DFT results

Formula & Symmetry & System & experiment & Theory & Remark & Result \\
\hline
AlGa$_{3}$P$_{4}$ & Cm & +1% biaxial strain in the (010) plane & - & HSE06@PBE & - & theoretical lowest direct bandgap 2.522 eV \\
CuPt-ordered GaInSb$_{2}$ & - & - & - & DFT (r2SCAN) & without LO-TO splitting & highest phonon wavenumber at q = 0 (without LO–TO splitting) 207 cm⁻¹ \\
CN$_{5}$Nb$_{3}$Ru$_{3}$ & P4mm & - & - & PET-OMat-S (machine-learned potential) & - & E$_{form}$ -0.16 eV per atom \\
Cd$_{2}$SeTe & P-6m2 & at 6 GPa & - & DFT (PBE) & - & mean atomic volume 24.0 Å³ per atom \\
Mo & - & - & shear modulus 126 GPa (polycrystal, 293 K), Young's modulus 330 GPa (bcc, 293 K), C11 463 GPa (single crystal, 293 K), C12 179 GPa (single crystal), C44 109 GPa (bcc, single crystal) & EAM (force field) & - & G$_{VRH}$ 123.7 GPa; aggregate Young's modulus Y (VRH) 320.4 GPa; second-order elastic constant C$_{11}$ 449.4 GPa; second-order elastic constant C$_{12}$ 167.1 GPa; second-order elastic constant C$_{44}$ 113.2 GPa \\
AgAsIIn & R3m & - & - & SevenNet-l3i5 (machine-learned potential) & - & K$_{0}$ 32 GPa \\
NTi & - & - & - & DFT-LDA & without LO-TO splitting & highest phonon wavenumber at q = 0 (without LO–TO splitting) 554 cm⁻¹ \\
InAlSe3 & Cm & - & - & DFT (r2SCAN) & - & E$_{form}$ -0.78 eV per atom \\
tetragonal perovskite O$_{3}$PbTi & - & - & formation enthalpy -1195 kJ/mol (298 K) & DFT (PBE) & - & E$_{form}$ -2.34 eV per atom \\
Pb$_{6}$S$_{5}$Se & C2/m & - & - & DFT (r2SCAN) & - & length of lattice vector a 18.52 angstrom; lattice constant b 4.249 angstrom; unit-cell parameter c 8.500 angstrom; mass density 7.561 g/cm^3; average nearest-neighbor distance 2.976 angstrom; angle between the a and c axes of the conventional cell 103.3 ° \\
MnAs2PO9 & C2/c & - & - & DFT (r2SCAN) & - & net magnetic moment μ 0.00 Bohr magnetons per atom \\
B2 CoAl & Pm-3m & on the lattice of CoFe & unstrained CoAl (CsCl type, Pm-3m): bulk modulus 162 GPa & EAM (force field) & - & K$_{0}$ 266 GPa \\